Simulation summary

At the r2SCAN level, AlInAg2Pd2Zr2 in P-4m2 shows an enthalpy of formation of -0.5 eV atom⁻¹.